DFT (r2SCAN) predicts that the recoil ejection of SiF from the surface of H/Si(110) (initially one H atop each surface Si) with 0.8 × 10¹⁴ cm⁻² of the H replaced by F (kick along the outward normal to the group SiF as a whole, which has 3 Si-Si bonds to the surface and whose Si lies 1.31 Å below the highest atom, 1.25 nm² cell at 0 K) (remark: on a coarse k-mesh that may miss the band edges) has a theoretical pre-recoil slab bandgap of 2.11 eV.